Computed values

surface reaction TaCl$_5$(ads) + AlI$_3$(ads) → AlClI$_3$(ads) + TaCl$_4$(ads) on Al-terminated Al$_3$Ta(110) by harmonic transition-state theory on rev-vdW-DF2 (remark: this method missed its lab check on barriers; a bond is so stretched that an adsorbate may be little more than its pieces; the program warned about an electronic state; the path may rise further; a much lower path may exist; only an estimate, as no saddle converged; further bonds break past the saddle) -> log10 of the reverse reaction rate per site in s⁻¹ at unit coverages and 300 °C -3.3
the reaction Al(CH3CH(CH2)CH3)3Cl* + ScCp2* → Sc(CH3CH(CH2)CH3)Cp2* + Al(CH3CH(CH2)CH3)2Cl* on Al/Sc-terminated Al3Sc(111) by harmonic transition-state theory on r2SCAN+rVV10//rev-vdW-DF2 (remark: the same calculation in rev-vdW-DF2 missed its lab check on barriers; a pose with a barely broken bond is lower) -> log10 of the reverse reaction rate per site in s⁻¹ at unit coverages and 300 °C -2.3
NH$_2$(ads) → NH(ads) + H(ads) on tetragonal MoSi$_2$(112) (Si termination, Si precoverage 16.9 nm⁻²), supercell area of 1.24 nm² by harmonic transition-state theory on r2SCAN+rVV10//rev-vdW-DF2 (remark: the same calculation in rev-vdW-DF2 missed its lab check on clean surfaces' barriers; the surface itself rearranges; the layer rearranges into a lower form than its reference; the layer has a lower arrangement that the search missed; may be too fast, as any rise to the separated fragments isn't counted) -> log10 of the reverse reaction rate per site in s⁻¹ at unit coverages and 300 °C -6.4
step in which adsorbed MoF$_6$ and adsorbed Si react to give adsorbed MoF$_5$ and adsorbed SiF on Mo(110) by harmonic transition-state theory on optB88-vdW//rev-vdW-DF2 (remark: the same calculation in rev-vdW-DF2 missed its lab check on barriers; only an estimate, as no saddle converged; further bonds break past the saddle) -> log10 of the reverse reaction rate per site in s⁻¹ at unit coverages and 300 °C -8.3
the reaction Si3H8* + Cl* → SiH3SiH2SiH2* + HCl* on Ni/Si-terminated NiSi(010) (axes b < a < c) by harmonic transition-state theory on optB88-vdW//rev-vdW-DF2 (remark: the same calculation in rev-vdW-DF2 missed its lab check on barriers; a lower minimum than the products' lies just after the saddle) -> log10 of the reverse reaction rate per site in s⁻¹ at unit coverages and 300 °C 9.9
reaction between surface-bound NiCl$_2$ and Al that leaves AlCl and NiCl adsorbed on a NiAl(110) surface terminated by both aluminum and nickel by harmonic transition-state theory on optB88-vdW//rev-vdW-DF2 (remark: the same calculation in rev-vdW-DF2 missed its lab check on barriers; a lower minimum than the products' lies just after the saddle) -> log10 of the reverse reaction rate per site in s⁻¹ at unit coverages and 300 °C 3.3
the reaction AlHCl2* → AlCl2* + H* on Ir(111) by harmonic transition-state theory on r2SCAN+rVV10//rev-vdW-DF2 (remark: the same calculation in rev-vdW-DF2 missed its lab check on barriers) -> log10 of the reverse reaction rate per site in s⁻¹ at unit coverages and 300 °C 12.6, reactive sticking coefficient at 300 °C (log10) 0.0
surface reaction SiFI* → SiI* + F* on the Ni-terminated δ-Ni$_2$Si(100) surface (axes b < a < c) by harmonic transition-state theory on optB88-vdW//rev-vdW-DF2 (remark: the same calculation in rev-vdW-DF2 missed its lab check on barriers; a bond is so stretched that an adsorbate may be little more than its pieces) -> log10 of the reverse reaction rate per site in s⁻¹ at unit coverages and 300 °C 8.0
dissociation of adsorbed Ru(acac)3 into adsorbed Ru(CH$_3$C(O)CHC(CH$_2$)O)(acac)2 and adsorbed H on Ru(0001), acac: acetylacetonate by harmonic transition-state theory on optB88-vdW//rev-vdW-DF2 (remark: the same calculation in rev-vdW-DF2 missed its lab check on barriers; close to its periodic image, so may depend on the cell's size) -> log10 of the reverse reaction rate per site in s⁻¹ at unit coverages and 300 °C -2.8
decomposition of adsorbed Co(CO)(NO) to adsorbed Co(CO) and adsorbed NO on the Co(0001) surface by harmonic transition-state theory on rev-vdW-DF2 (remark: this method missed its lab check on barriers) -> log10 of the reverse reaction rate per site in s⁻¹ at unit coverages and 300 °C 11.2
the reaction Al(Me-amd)* → Al* + Me-amd* on Al-terminated θ-CuAl2(001) precovered with 8.2 N per nm², 1.46 nm² cell, Me-amd: N,N'-dimethylacetamidinate by harmonic transition-state theory on rev-vdW-DF2 (remark: this method missed its lab check on clean surfaces' barriers; the surface itself rearranges; the layer rearranges into a higher form than its reference, and a lower one may exist; an adsorbed atom has sunk below the surface; the saddle has no imaginary mode on a rigid slab; the search may have missed a lower arrangement of the layer; may include a further rebuilding of the surface; the barrier may be too low, as DFT didn't follow the whole path; DFT didn't follow the whole path) -> log10 of the reverse reaction rate per site in s⁻¹ at unit coverages and 300 °C -0.1
the reaction Al(CH3)3* + TiI4* → Al(CH3)3I* + TiI3* on Al-terminated Al3Ti(110) by harmonic transition-state theory on r2SCAN+rVV10//rev-vdW-DF2 (remark: the same calculation in rev-vdW-DF2 missed its lab check on barriers; close to its periodic image, so may depend on the cell's size; the path may rise further; a much lower path may exist; only an estimate, as no saddle converged) -> log10 of the reverse reaction rate per site in s⁻¹ at unit coverages and 300 °C -1.3
reaction C2* → 2 C* on Si-terminated C54-TiSi2(111) by harmonic transition-state theory on r2SCAN+rVV10//rev-vdW-DF2 (remark: the same calculation in rev-vdW-DF2 missed its lab check on barriers; the surface itself rearranges) -> log10 of the reverse reaction rate per site in s⁻¹ at unit coverages and 300 °C -0.9
the reaction SiN* → N* + Si* on Si-terminated NbSi2(10-12) by harmonic transition-state theory on rev-vdW-DF2 (remark: this method missed its lab check on barriers; the surface itself rearranges) -> log10 of the reverse reaction rate per site in s⁻¹ at unit coverages and 300 °C 7.3
SiF$_3$N(CH$_3$)$_2$* dissociation to N(CH$_3$)$_2$* + SiF$_3$* on NiSi$_2$(111)-Si by harmonic transition-state theory on RPBE//rev-vdW-DF2 -> log10 of the reverse reaction rate per site in s⁻¹ at unit coverages and 300 °C -3.0, reactive sticking coefficient at 300 °C (log10) -19.1
SiI$_3$CH$_3$(a) → SiI$_2$CH$_3$(a) + I(a) on the Si-terminated (10$\bar{1}$2) face of TaSi$_2$ by harmonic transition-state theory on rev-vdW-DF2 (remark: this method missed its lab check on barriers; the surface itself rearranges) -> log10 of the reverse reaction rate per site in s⁻¹ at unit coverages and 300 °C -3.2
elementary step SiH$_3$OC(CH$_3$)(CHC(CH$_3$)(O))* → SiH$_2$OC(CH$_3$)(CHC(CH$_3$)(O))* + H* over the Pt(111) slab by harmonic transition-state theory on RPBE//rev-vdW-DF2 (remark: it probably has a faster way to split; the saddle is mainly another motion than the bond's breaking) -> log10 of the reverse reaction rate per site in s⁻¹ at unit coverages and 300 °C -1.6, reactive sticking coefficient at 300 °C (log10) -12.2
the reaction RhCp(CO)2* + H* → Rh(CO)2* + CpH* on Rh(211) by harmonic transition-state theory on RPBE//rev-vdW-DF2 (remark: the saddle is only one stage's, and another may be higher; DFT didn't follow the whole path) -> log10 of the reverse reaction rate per site in s⁻¹ at unit coverages and 300 °C 5.6
RuF₄(a) → RuF₃(a) + F(a) on Al-terminated RuAl(100) predosed to a coverage of 7.4 C atoms/nm², periodic surface cell of 1.07 square nanometres by harmonic transition-state theory on rev-vdW-DF2 (remark: this method missed its lab check on clean surfaces' barriers; the surface itself rearranges; the layer rearranges into a lower form than its reference; the layer has a lower arrangement that the search missed; the search may have missed a lower arrangement of the layer; may be too fast, as any rise to the separated fragments isn't counted; further bonds break past the saddle) -> log10 of the reverse reaction rate per site in s⁻¹ at unit coverages and 300 °C 7.0
Ti(NH$_3$)Br* → TiBr* + NH$_3$* on N/Ti-terminated TiN(100) by harmonic transition-state theory on r2SCAN+rVV10//rev-vdW-DF2 (remark: the same calculation in rev-vdW-DF2 missed its lab check on barriers; a lower minimum than the products' lies just after the saddle) -> log10 of the reverse reaction rate per site in s⁻¹ at unit coverages and 300 °C 11.2
the reaction C2H6* → C2H5* + H* on Ni(111) by harmonic transition-state theory on RPBE//rev-vdW-DF2 -> log10 of the reverse reaction rate per site in s⁻¹ at unit coverages and 300 °C 9.2, reactive sticking coefficient at 300 °C (log10) -12.4
the reaction MoBr3* → MoBr2* + Br* on Mo/N-terminated β-Mo2N(001) by harmonic transition-state theory on RPBE//rev-vdW-DF2 (remark: no saddle, as the path falls straight to the products; a reactant or product has no intact minimum) -> log10 of the reverse reaction rate per site in s⁻¹ at unit coverages and 300 °C 6.5
TiF$_4$(ads) + AlH$_3$(ads) → AlH$_3$F(ads) + TiF$_3$(ads) on Al-terminated γ-TiAl(110) by harmonic transition-state theory on rev-vdW-DF2 (remark: this method missed its lab check on barriers; a bond is so stretched that an adsorbate may be little more than its pieces) -> log10 of the reverse reaction rate per site in s⁻¹ at unit coverages and 300 °C 9.3
loss of one H atom from adsorbed AlH(CH$_3$)$_2$Cl to the Al/Rh-terminated RhAl(110) surface, leaving Al(CH$_3$)$_2$Cl* and H* by harmonic transition-state theory on RPBE//rev-vdW-DF2 -> log10 of the reverse reaction rate per site in s⁻¹ at unit coverages and 300 °C 12.8
reaction Al(CH3CH(CH2)CH3)2(CH2CHCH2)* → Al(CH3CH(CH2)CH3)2* + CH2CHCH2* on Al/Co-terminated CoAl(110) by harmonic transition-state theory on optB88-vdW//rev-vdW-DF2 (remark: the same calculation in rev-vdW-DF2 missed its lab check on barriers; no saddle, as the path falls straight to the products) -> log10 of the reverse reaction rate per site in s⁻¹ at unit coverages and 300 °C 10.2, reactive sticking coefficient at 300 °C (log10) 0.0
the reaction SiH3N(CH3)2* → SiH2N(CH3)2* + H* on Si-terminated ZrSi2(021) (axes c < a < b) by harmonic transition-state theory on RPBE//rev-vdW-DF2 (remark: DFT didn't follow the whole path) -> log10 of the reverse reaction rate per site in s⁻¹ at unit coverages and 300 °C -0.2, reactive sticking coefficient at 300 °C (log10) -9.1
the reaction CH2C* → CH2* + C* on Si-terminated TiSi(210) (axes b < c < a) by harmonic transition-state theory on RPBE//rev-vdW-DF2 (remark: the surface itself rearranges) -> log10 of the reverse reaction rate per site in s⁻¹ at unit coverages and 300 °C 3.2